{"compound": "aqueous-phase intermediate of the oxidation of Si(GeH3)(OH)2-GeH3, a SiGe cluster model, at its Si-Ge bond by the HO2⁻ anion", "system": "6 further explicit waters, etchant at 1 mol/L, multistep oxidation; at this point: adduct", "method": "ωB97M-V/SMD//B3LYP-D4", "Si(central)–Ge(leaving) Wiberg index": 0.81, "charge of the central Si in Knizia's intrinsic atomic orbital scheme [e]": 1.27, "leaving Ge atom charge (IAO) [e]": 0.10}
{"compound": "second transition state for cleavage of the Si–Ge bond in the SiGe cluster model SiF3-Ge(GeH3)3 by HF2⁻ in water", "system": "3 further explicit waters, etchant at 1 mol/L, associative path; at this point: Si-F forms and H transfer", "method": "ωB97M-V/SMD//B3LYP-D4", "Si(central)–Ge(leaving) Wiberg index": 0.81, "charge of the central Si in Knizia's intrinsic atomic orbital scheme [e]": 1.75, "leaving Ge atom charge (IAO) [e]": -0.20, "Wiberg bond index (WBI) for the incipient Si–F bond": 0.14}
{"compound": "first transition state in the aqueous oxidation of the Si-Ge bond of SiH3-GeH3 (a cluster model of SiGe) by H2O2 with NH3", "system": "3 further explicit waters, etchant at 1 mol/L, its parts already together, multistep oxidation; at this point: Si-O forms", "method": "ωB97M-V/SMD//B3LYP-D4", "Si(central)–Ge(leaving) Wiberg index": 0.97, "charge of the central Si in Knizia's intrinsic atomic orbital scheme [e]": 0.49, "leaving Ge atom charge (IAO) [e]": 0.19, "Wiberg bond index (WBI) for the incipient Si–O bond": 0.16}
{"compound": "first intermediate in the aqueous oxidation of the Si-Ge bond of Si(OH)2-Ge on an edge of a ten-atom cage cut from silicon and capped with H, as on a (100) face, with Si elsewhere (a cluster model of SiGe) by H2O2", "system": "3 further explicit waters, etchant at 1 mol/L, multistep oxidation; at this point: adduct", "method": "ωB97M-V/SMD//B3LYP-D4", "Si(central)–Ge(leaving) Wiberg index": 0.69, "charge of the central Si in Knizia's intrinsic atomic orbital scheme [e]": 1.27, "leaving Ge atom charge (IAO) [e]": -0.26}
{"compound": "the second transition state in the aqueous oxidation of the Si-Ge bond of SiH(GeH3)2-GeH3 (a cluster model of SiGe) by H2O2 with F⁻", "system": "3 further explicit waters, etchant at 1 mol/L, its parts already together, multistep oxidation; at this point: Ge-O forms, Si-Ge breaks, O-O breaks and H transfer", "method": "ωB97M-V/SMD//B3LYP-D4", "Si(central)–Ge(leaving) Wiberg index": 0.70, "charge of the central Si in Knizia's intrinsic atomic orbital scheme [e]": 0.53, "leaving Ge atom charge (IAO) [e]": 0.17}